{"formula": "CaSn3", "sg": "Pm-3m", "xc": "r²SCAN", "rigidity modulus [GPa]": 27, "E [GPa]": 69}